Computed values

DFT (r2SCAN) gives orthorhombic LaYSe3 (space group Pnma) (remark: without LO-TO splitting) a highest zone-center phonon of 209 cm⁻¹. PET-OMat-S (machine-learned potential) predicts that tetragonal CoAgSn4 (space group P4/mmm) (remark: without LO-TO splitting) has a highest zone-center phonon of 156 cm⁻¹. DFT (r2SCAN) gives tetragonal PtHg2Zn3 (space group P4/mmm) (remark: without LO-TO splitting) a highest zone-center phonon of 166 cm⁻¹. PBEsol+U predicts that anti-CdI2-type dititanium monoxide (+2% uniaxial strain along [1-100]) (remark: without LO-TO splitting) has a highest zone-center phonon of 473 cm⁻¹. DFT (r2SCAN) predicts that orthorhombic TiMo2Al9 (space group Fmmm) (remark: without LO-TO splitting) has a highest zone-center phonon of 412 cm⁻¹. DFT (r2SCAN) gives orthorhombic Si3Se4 (space group Pbam) (remark: doubtful: it relaxed to a cell whose proportions differ from the given one's by over 8%; without LO-TO splitting) a highest zone-center phonon of 385 cm⁻¹. hybrid DFT (HSE06) predicts that tetragonal AuAg2In (space group I4/mmm) (remark: without LO-TO splitting) has a highest zone-center phonon of 143 cm⁻¹. DFT-PBEsol predicts that orthorhombic GaAlB2P4 (space group Amm2) (on the lattice of GaAlB2As4) (remark: without LO-TO splitting) has a highest zone-center phonon of 593 cm⁻¹. DFT (LDA) gives rhombohedral Ge2BiSbSe5 (space group R3m) (remark: without LO-TO splitting) a highest zone-center phonon of 218 cm⁻¹. DFT-PBEsol gives Ca2O2Cl3 (space group C2/m) (-3% uniaxial strain along [100], other dimensions held) (remark: without LO-TO splitting) a highest zone-center phonon of 1142 cm⁻¹. DFT-PBEsol predicts that hexagonal Nb6CN5 (space group P-6m2) (remark: without LO-TO splitting) has a highest zone-center phonon of 687 cm⁻¹. rVV10 gives trigonal ZrSnSeTe3 (space group P3m1) (remark: without LO-TO splitting) a highest zone-center phonon of 223 cm⁻¹. DFT-PBEsol gives monoclinic Sr2Ga2Al2TeS7 (space group Cm) (remark: without LO-TO splitting) a highest zone-center phonon of 457 cm⁻¹. rVV10 gives monoclinic Sb2STeSe (space group P2/m) (remark: without LO-TO splitting) a highest zone-center phonon of 194 cm⁻¹. hybrid DFT (HSE06) predicts that cubic LaFeF6 (space group Fm-3m) (-0.8% biaxial strain in the (110) plane) (remark: without LO-TO splitting) has a highest zone-center phonon of 618 cm⁻¹. DFT-PBEsol predicts that tetragonal CdZnGe2Bi4 (space group I-4) (-3% biaxial strain in the (001) plane) (remark: without LO-TO splitting) has a highest zone-center phonon of 190 cm⁻¹. DFT (r2SCAN) predicts that orthorhombic WNi2 (space group Immm) (remark: without LO-TO splitting) has a highest zone-center phonon of 268 cm⁻¹. PET-OMat-S (machine-learned potential) gives tetragonal CaNiAgSi2 (space group I-4m2) (on the lattice of CaNiCuSi2) (remark: without LO-TO splitting) a highest zone-center phonon of 478 cm⁻¹. r²SCAN+rVV10 gives trigonal ZrSn2SSe5 (space group P3m1) (remark: without LO-TO splitting) a highest zone-center phonon of 308 cm⁻¹. PET-OMat-S (machine-learned potential) gives cubic Hf3Pb (space group Pm-3m) (remark: without LO-TO splitting) a highest zone-center phonon of 129 cm⁻¹. DFT-PBEsol gives monoclinic Ca2HfZrSbP3 (space group Pm) (-1% biaxial strain in the (001) plane) (remark: without LO-TO splitting) a highest zone-center phonon of 325 cm⁻¹. hybrid DFT (HSE06) predicts that cubic TiRu3 (space group Pm-3m) (remark: without LO-TO splitting) has a highest zone-center phonon of 235 cm⁻¹. hybrid DFT (HSE06) predicts that SrZn3Ga (space group I4mm) (remark: without LO-TO splitting) has a highest zone-center phonon of 176 cm⁻¹. DFT (r2SCAN) gives orthorhombic Ag4Cd (space group Immm) (remark: without LO-TO splitting) a highest zone-center phonon of 146 cm⁻¹.